Calculated properties

* rhombohedral Ba₆BiNa₂O₁₂Sb [R3̄]: GGA-PBE (remark: doubtful: it includes the strain energy of another functional's geometry) formation energy referenced to the R3̄c phases of NaBa₃BiO₆ and NaBa₃SbO₆ 0.459 meV atom⁻¹